Calculations on a vacancy of In in zinc-blende InP in F-43m (charge 0, spin 1/2, about Cs symmetry, nucleus: In with 3 P at 2.59 to 2.70 Å and 1 In at 3.09 Å, 3.65 Å from the atom with the most spin, mean of 2 alike) with PBEsol on HSE06 geometries (remark: a lower, rearranged state exists; the state is in doubt; the isotropic part lacks core polarization) yield an isotropic part of the ¹¹⁵In hyperfine interaction of 441 MHz and a ¹¹⁵In dipolar hyperfine coupling T (A∥ = A_iso + 2T) of 14.6 MHz.
With a mean-field microkinetic model on RPBE//rev-vdW-DF2 (worse than guessing on published processes), we obtain for Ru thermal ALD on Ru(0001) with Ru(acac)2(CO)2 as precursor and Al(CH3)3 as co-reactant (doses: 10 Pa for 2 s then 100 Pa for 10 s, with 5 s purges, acac: acetylacetonate) (remark: this model missed its lab check; the model has no sink for the precursor's carbon, so any that stays limits growth; no growth of Ru, with solid C favoured; that may be false, as this functional puts deposition too far uphill; not yet steady) a net Ru growth per cycle at 300 °C of 0.00 atoms/nm².
Calculations on Ge on Si's site next to N on Si's site in diamond cubic Si in Fd-3m (charge 0, spin 1/2, about C3v symmetry) with r²SCAN on HSE06 geometries (remark: sensitive to the k-mesh) yield a total spin population on the Ge atoms of 0.48 electrons, a total spin population on the N atoms of 0.07 electrons and a total spin population on the Si atoms of 0.44 electrons.
Calculations on SiH3CH3(a) → CH3(a) + SiH3(a) at the Si-terminated WSi2(112) surface, tetragonal polymorph with harmonic transition-state theory on optB88-vdW//rev-vdW-DF2 (remark: the same calculation in rev-vdW-DF2 missed its lab check on barriers) yield a log10 k_fwd (s⁻¹) at 200 °C of -2.7, a log10 k_fwd (s⁻¹) at 300 °C of -0.3, a log10 k_fwd (s⁻¹) at 400 °C of 1.4, a base-10 logarithm of the per-site reverse rate constant in s⁻¹ at 300 °C and unit coverages of -9.9 and a common logarithm of the reaction probability per molecule striking the surface from the gas at 300 °C of -11.9.
Calculations on a defect pair of a missing oxygen atom and nitrogen incorporated on the oxygen sublattice in o-HfO2 in #29 (charge 0, spin 1/2, on the O site with 3 Hf at a mean 2.10 Å and the O site with 4 Hf at a mean 2.18 Å, about C1 symmetry, nucleus: O with 4 Hf at 2.13 to 2.29 Å, 2.13 Å from the atom with the most spin) with HSE (remark: the electron may be partly the host's own) yield a principal component of A(¹⁷O) with the smallest absolute value of -12.0 MHz, a ¹⁷O A-tensor eigenvalue of intermediate magnitude of -12.0 MHz, a ¹⁷O HFC principal value Aii (greatest in magnitude) of -18.2 MHz and a core contribution to the ¹⁷O Fermi contact term of 1.41 MHz.
Calculations on gaseous AsH2(NEt2)⁻ (doublet, anion of: (diethylamino)arsine) with ωB97X-D3(BJ) (remark: the ion is at best metastable) yield a zero-point energy of 4.077 eV.
With ωB97X-D3(BJ), we obtain for the transition state for the gas-phase protolysis reaction TiF4 + H2O2 → Ti(OOH)F3 + HF (singlet path) a distance between the Ti and F atoms of the bond being broken of 2.09 Å, a Ti–F Mayer BO (bond being broken) of 0.46, a distance between the H and O atoms of the bond being broken of 1.25 Å, a H–O Mayer BO (bond being broken) of 0.42, a Ti···O separation in the nascent bond of 2.06 Å and a Mayer bond order (MBO) of the Ti–O bond being formed of 0.83.
Calculations on one H2O molecule in a-SiCN:H with 21 at.% H (modeled as Si46N32C26H28) (at one cell's lowest site, centred 2.02 Å from the nearest atom of the undisturbed glass, closest contact H to H 1.67 Å) with rev-vdW-DF2 on r²SCAN+rVV10 geometries (remark: not checked against measurements; the glass is a bond-switching model; bonds of the glass change; for the intact gas, which may also react with the glass) yield a solution energy E_sol (gas-phase reference, negative = bound) of -1.01 eV.
Calculations on MoCl5 adsorbed on a full inhibitor layer of 1,3-dimethylimidazol-2-ylidene (bound by IMe → C5H7N2* + ½ H2; 2.6 per nm²), less one molecule per cell, on clean Mo(110) surface (1.54 nm² cell) with transition-state theory on r²SCAN+rVV10 (remark: not checked against measurements; with estimated vibrations) yield an activation energy for molecular desorption from the Arrhenius equation at 400 °C of 5.65 eV, a log₁₀ of the Arrhenius prefactor for desorption of the intact molecule, in s⁻¹, at 400 °C of 18.1, a log10 of the rate constant for non-dissociative desorption in s⁻¹ at 250 °C of -36.4, a log10 of the rate constant for non-dissociative desorption in s⁻¹ at 400 °C of -24.2 and a log10 of the rate constant for non-dissociative desorption in s⁻¹ at 550 °C of -16.5.
With GGA-PBEsol, we obtain for Ti-doped tetragonal ZrO2 (P42/nmc) with 6.25% of the cation sites substituted (clamped to the polar phase's (001) plane at -3% biaxial strain, in its own lowest orientation, one quasi-random Zr30Ti2O64 cell) (remark: the same calculation in r2SCAN+rVV10 missed its lab check) a total energy relative to the ferroelectric orthorhombic (Pca2_1) film of -12.0 meV per formula unit.
Calculations on TiO2 in the rutile structure with La on 2 of the Ti sites and 1 O site left vacant in 8 formula units (lowest arrangement found, (110) film clamped to the lattice of SnO2, space group P1) with LDA (remark: not checked against measurements; the rutile cell is probably only metastable; the rutile cell is partly reconstructed; for one orientation of the dopants) yield a calculated VBM–CBM gap of 2.77 eV.
Calculations on regular network Ga-O bond near the interface of a-InGaZnO4 with an a-HfO2 overlayer (1.4 Å into the amorphous InGaZnO4 from interface 2, total charge 0, reaction: among the atoms of Ga-O + H2, a step that breaks Ga-O and H-H and forms Ga-O, In-H, Zn-O and O-H) with HISS + transition-state theory with a kT/h prefactor (remark: one path at one site in one model; a more direct path may be much lower; not checked against measurements) yield an order of magnitude, log10(k/s⁻¹), of the forward rate with zero-point vibrational energy correction at 125 °C of 0.4, an order of magnitude, log10(k/s⁻¹), of the forward rate with zero-point vibrational energy correction at 400 °C of 5.7, a decadic logarithm of the ZPVE-corrected rate constant of the reverse reaction in s⁻¹ at 125 °C of -1.2 and a decadic logarithm of the ZPVE-corrected rate constant of the reverse reaction in s⁻¹ at 400 °C of 4.8.